Calculated properties

At the HSE06 with spin-orbit coupling level, KAuBiBr (No. 164) shows a SOC-included electronic gap at the HSE06 level of 0.92 eV and a HSE06 topological band gap of 0.92 eV. According to r2SCAN+rVV10, B6As2P (No. 70) has a net magnetic moment μ of 0.00 Bohr magnetons per atom. At the r2SCAN meta-GGA level, the (010) surface of Ti3ON (Imm2) shows a surface energy σ of 1.62 J/m². At the r2SCAN+rVV10 level, the (100) facet of HfOsTe (No. 216) shows a surface energy σ of 2.11 J/m². According to r2SCAN meta-GGA, Cs2Na3InO4 (No. 14) has a K0 of 41 GPa. According to r2SCAN meta-GGA, Ni9In6Ga2Sn (No. 191) has a rigidity modulus of 57 GPa and an E of 148 GPa. According to r2SCAN meta-GGA, the (010) surface of Hf3NiO (Cmcm) (no spin) has a WF of 3.80 eV. At the r2SCAN+rVV10 level, lanthanum oxytelluride (No. 139) shows a net magnetic moment μ of 0.00 Bohr magnetons per atom. At the r2SCAN meta-GGA level, AlSi2ON3 (P21/m) shows a mean atomic volume of 10.8 Å³ per atom. According to r2SCAN meta-GGA, BaSr3Zn4Sn19 (No. 160) has a mass per unit volume of 5.87 g/cm³, an energy above the convex hull of competing phases of 47 meV/atom and an E_coh of 3.04 eV/atom. At the r2SCAN meta-GGA level, NbMo7AsSe (No. 99) (spin-orbit: if heavy) shows a ρ(300 K) for 8 nm × 8 nm wire (r2SCAN, SOC-corrected where applicable) of 40.3 μΩ-cm. At the r2SCAN meta-GGA level, LiPd2Al4 (No. 166) shows a ΔHf of -0.66 eV/atom. At the Boltzmann equation in r2SCAN, with Tl's mass set to 39.1 level, Tl2Sr2Pb2Mg3Ge4S16 (No. 122) (temperature: 300, mass of: Tl, mass: 39.1) shows a κl,avg (300 K, BTE, r2SCAN, mass of one element modified) of 0.54 W/mK, a lattice thermal conductivity along the most conductive direction at 300 K (BTE, r2SCAN, atomic mass of one element changed) of 0.55 W/mK, a r2SCAN BTE phonon thermal conductivity κph in the direction of poorest heat conduction at 300 K, with one element assigned a different mass of 0.50 W/mK, a κL,max/κL,min at 300 K (r²SCAN, BTE, mass of one element modified) of 1.10, a κ_lat (avg., isotopically pure, 300 K, r2SCAN-BTE, mass of one element modified) of 0.54 W/mK and an average frequency-normalised phonon broadening at 300 K from Boltzmann transport in r2SCAN with a modified mass for one element of 4.39 %. According to r2SCAN meta-GGA, MgAgSb (F-43m) has a K0 of 54 GPa. According to r2SCAN meta-GGA, BePtS2 (No. 115) has a mass per unit volume of 6.73 g/cm³, an energy above the convex hull of competing phases of 22 meV/atom and an E_coh of 4.71 eV/atom. According to r2SCAN+U, the (100) facet of Ag4WO5 (No. 82) has a surface energy σ of 0.40 J/m².